GeSiO4 (Cc), -1.6% biaxial strain in the (001) plane
functional: revPBE
mean atomic volume: 15 Å3/atom

Ga6AlSb2As5 (Cm)
functional: GGA-PBE
mean atomic volume: 25 Å3/atom